| Formula | Symmetry | experiment | Method | Result |
|---|---|---|---|---|
| ThAu₂LaN₂ | P4mm | - | DFT-r2SCAN | ρ 10.15 g cm⁻³; formation energy ΔE_cp relative to the most competing phases 44 meV/atom; E_coh 5.59 eV per atom; N(E_F) 0.24 per eV per atom |
| SrPtN | P42/mmc | - | DFT-r2SCAN | ρ 8.74 g cm⁻³; formation energy ΔE_cp relative to the most competing phases -24 meV/atom; E_coh 4.91 eV per atom; N(E_F) 0.29 per eV per atom |
| Nb₄LaKO₁₂ | Pm | - | DFT-r2SCAN | ρ 4.96 g cm⁻³; E_coh 6.62 eV per atom |
| Pb2SnF6 | P21/c | - | r2SCAN+rVV10 | ρ 7.24 g cm⁻³; formation energy ΔE_cp relative to the most competing phases 6 meV/atom; E_coh 4.22 eV per atom |
| BiTaMo2S6 | C2/m | - | optB86b-vdW | ρ 6.39 g cm⁻³; formation energy ΔE_cp relative to the most competing phases 0 meV/atom; N(E_F) 0.04 per eV per atom |
| CaSrN | R3m | - | rev-vdW-DF2 | ρ 3.02 g cm⁻³; formation energy ΔE_cp relative to the most competing phases 18 meV/atom; N(E_F) 0.32 per eV per atom |
| NbTaSe₂Cl₂ | Pmn2₁ | - | optB86b-vdW | ρ 6.69 g cm⁻³ |
| mercury tungstate | P2/c | HgWO4 (monoclinic, C2/c): density 9.212 g/cm³ | r2SCAN+rVV10 | ρ 9.62 g cm⁻³; formation energy ΔE_cp relative to the most competing phases 14 meV/atom; E_coh 5.15 eV per atom |
| Bi₂OsSc₆ | P6̄2m | - | DFT-r2SCAN | ρ 6.95 g cm⁻³; formation energy ΔE_cp relative to the most competing phases -23 meV/atom; E_coh 4.70 eV per atom; N(E_F) 0.81 per eV per atom |
| Sn₂SrAs₂ | R3̄m | - | rev-vdW-DF2 | ρ 5.62 g cm⁻³; N(E_F) 0.03 per eV per atom |
| lithium hydrosulfide | Ama2 | LiSH (P42/mmc): density 1.38 g/cm³ | DFT-r2SCAN | ρ 1.41 g cm⁻³; formation energy ΔE_cp relative to the most competing phases -29 meV/atom; E_coh 3.16 eV per atom |
| CsScCl3 | P63/mmc | - | r2SCAN+rVV10 | ρ 3.40 g cm⁻³; formation energy ΔE_cp relative to the most competing phases 4 meV/atom; E_coh 4.16 eV per atom |